DFT results

bare RuAl(110), Hf atom (bonded to 4 Cl, and to Al of the surface) of intact adsorbed HfCl4, coverage 1.00 per nm² | RPBE ΔSCF on r²SCAN+rVV10 geometries (remark: not checked against measurements; at best metastable, as a reacted form is lower; less sure for a transition metal in a compound) | Hf 4f7/2 chemical shift from hafnium bonded to 4 Cl in the free HfCl4 molecule, vacuum-referenced by adding the adsorbate-free surface's work function -3.86 eV
amorphous In-Zn oxide (In:Zn = 1:3), O atom (bonded to 4 Zn; 3.78 Å from the defect) at interstitial H (charge -1; as a hydroxyl; nearest metals In at 2.3 Å, Zn at 2.4 Å, Zn at 2.6 Å, In at 2.7 Å and Zn at 2.7 Å) | r²SCAN (remark: such values missed their lab check; a learned potential made the glass; it may ionize in a larger cell; metals trap two of the electrons, and in HSE06 such forms are almost never as stable as charge +1) | nuclear quadrupole coupling constant C_Q of ¹⁷O 5.56 MHz | asymmetry parameter of the nuclear quadrupole interaction 0.12
substitutional O on the N site in the TiN(001)/m-HfO2(010)/TiN(001) metal–insulator–metal stack, electrode termination layer at interface 1, number of Ti neighbours = 5, sheet density 9.4×10¹³/cm² | LAK (remark: one site in one model) | Bader charge on O -1.42 e
O at an interstitial site in amorphous Ga-Zn oxide (Ga:Zn = 2:1 at. ratio), site whose relaxed geometry at charge 0 is a peroxide anion, cation neighbors Ga at 2.04 and 2.21 Å for one O, Zn at 1.94 Å and Ga at 2.03 Å for its partner | DD-PBE0 (remark: a learned potential made the glass; not checked against measurements, and a related check on crystals missed; a single hole may be bound too weakly; one site in one model) | (0/-1) CTL below the CBM 2.07 eV | (-1/-2) CTL below the CBM 2.55 eV | (0/-1) CTL above the VBM 2.59 eV | (-1/-2) CTL above the VBM 2.11 eV
Pca2_1 ZrO2:Sn with 6.25% Sn on the cation sublattice and 3.12% uncompensated O vacancies on the O sublattice, unstressed, a single quasi-random Zr30Sn2O62 supercell, uniform P reversal in which polar and spacer layers trade places | r²SCAN (remark: not checked against measurements) | polarization switching barrier 52.3 meV per formula unit | energy difference between the reversed and initial states at fixed dopant positions 41.7 meV per formula unit | Ps along c (ΔP/2) 45.2 μC/cm2
amorphous Si3N4 with 4.3 NH2 and 4.3 NH per nm², carrying the product of Ru(tmm)(CO)3 → Ru(tmm)(CO)2* + CO, H2 adsorbed, surface cell area 1.16 nm² | r²SCAN+rVV10 (remark: one patch of a glass that a learned potential made; the slab has a lower form) | shortest H–H distance between the molecule and the surface 2.43 Å | sum of the Bader net atomic charges over the adsorbed molecule 0.00 e
threefold-coordinated Ga with a dangling bond, bonded to two As and one O, near the interface of Al2O3 on the Ga-terminated GaAs(001) surface, 0.5 Å into the GaAs from interface 2, the lower cation-terminated (001) face of GaAs against Al2O3, total charge 0, reaction: Ga• + H2 → Ga-H + H | r²SCAN (remark: one path at one site in one model; the released atom ends up bonded, not free; not checked against measurements) | energy barrier from the initial state to the transition state 0.58 eV | activation energy of the reverse reaction 0.50 eV | reaction energy 0.08 eV
S impurity in the Σ17 (410)/[001] symmetrical tilt grain boundary of fcc Cu, one segregated atom for every 0.79 nm² of boundary | r²SCAN (remark: only its sign was checked against measurements) | effect of solute on work of separation, per solute atom, Rice-Wang (positive = cohesion-enhancing, negative = embrittling), without solute rearrangement to other surface sites -1.67 eV | change in work of separation per area, solute retained at the site exposed by cleavage -0.34 J/m2
single Ru adatom on W(110) with 0.25 ML Sb substituted into the top layer | transition-state theory on r²SCAN+rVV10 (remark: not checked against measurements; the adatom is metastable, as it's lower once it enters or rearranges the surface; the adatom is partly embedded, or the surface buckles under it; the added element's arrangement is assumed; the prefactor is assumed, and may be tenfold off; only a scale, as the barrier is under 3 kT) | site-exchange rate per path with a top-layer atom, 400 °C 2.1e+11 s⁻¹
isolated Pd adatom on Ni(111) | r²SCAN+rVV10 (remark: this method missed its lab check on barriers) | lowest-barrier direction's hop activation energy 0.095 eV
amorphous InGaZnO4, Zn atom (bonded to 4 O; 2.85 Å from the defect) at an O vacancy (charge 0; the missing O was bonded to 2 Ga and 1 Zn; nearest metals Ga at 1.4 Å, Ga at 1.5 Å, Zn at 2.8 Å, In at 2.9 Å and In at 3.4 Å) | LAK on r²SCAN geometries (remark: such values missed their lab check; a learned potential made the glass; includes a lasting rearrangement of the glass) | QCC C_Q for Zn-67 16.2 MHz
the reaction MoO2I* → MoOI* + O* on Si-terminated hexagonal MoSi2(10-11) | r²SCAN+rVV10//rev-vdW-DF2 (remark: the same calculation in rev-vdW-DF2 missed its lab check; no saddle, as the path falls straight to the products) | maximum energy along the proposed reaction path, relative to the adsorbed reactant 0.95 eV